DFT results

HSE06 gives the tetragonal SrPt$_2$ZnGe(100) surface in I$\bar{4}$m2, tetragonal (8.7 Å film) a work function of 3.70 eV. r2SCAN+SOC gives the (101) surface of Ir2AuSi2 in I4/mmm (6.9 Å film) a work function of 4.55 eV. HSE06 gives the orthorhombic HfNiGe(100) surface in Pnma, orthorhombic (9.7 Å film) a work function of 4.54 eV. In the lab, CoSi (P213) shows a work function of 4.87 eV (polycrystal). LDA gives the orthorhombic CoSi(100) surface in Pnma, orthorhombic (5.3 Å film) a work function of 5.19 eV.